Calculated properties

According to PET-OMAD-S (machine-learned potential), a (11-20) slab of Pb1 S1 Sn1 Te1 (space group #160) (6.5 Å film) has a surface energy σ of 0.47 J m⁻².